DFT results

Q: What does r2SCAN+rVV10 give for SnY<sub>5</sub>S<sub>4</sub> [I4/m]?
A: The volume is 22.8 Å3/atom.